Calculated properties

1. V2PtSe6 in C2/m, No. 12: rVV10 (remark: without LO-TO splitting) highest zone-center phonon frequency 297 cm-1
2. Ni7Ti6 (10-11) surface in R-3m, No. 166, d_slab = 12.1 Å: r2SCAN surface energy 2.6 J/m2